Ta5W4Co [P4/mmm] was studied in PET-OMat-S (machine-learned potential), where its VRH shear modulus G equals 67.20 GPa, its VRH Young's modulus equals 183.7 GPa, its c11 equals 330.2 GPa, its c12 equals 185.2 GPa, its c13 equals 170.8 GPa and its c33 equals 346.9 GPa.